DFT results

Crystal	Symmetry	Theory	Remark	Excess enthalpy over a mechanical mixture of I-42m Zr3GeO8 and I-42m Sn3GeO8 [meV per atom]
SnZr2GeO8	I-42m	PBEsol	doubtful: the cell and its end members may not have kept one structure	19.79
Sn2ZrGeO8	I-4	PBE	doubtful: the cell and its end members may not have kept one structure	6.364